* HfTi$_2$GeO$_8$ in C2: DFT (r2SCAN) d$_h$ 0.6 pC/N, minimum principal piezoelectric strain coefficient for a field along the polar axis -4.7 pC/N, largest shear component of the piezoelectric tensor d$_{ij}$ 36.3 pC/N, max. thickness-shear k² 7.5 %